We ran PET-OMAD-S (machine-learned potential) on CaMgS2 (space group P4/mmm) and found that its shear modulus (Hill average) is 44.18 GPa, its Young's modulus (Hill average) is 108.6 GPa, its highest zone-centre vibration of the computed cell is 317.2 cm⁻¹, its energy of mixing from CaS and MgS in the Fm-3m structure is 66.28 meV/atom, its Poisson's ratio (Hill average) is 0.229 and its longitudinal speed of sound in a polycrystal is 6.875 km/s.
We ran r2SCAN on CaCu5-type LaCu5 (space group P6/mmm) and found that its volume is 16 Å³ per atom.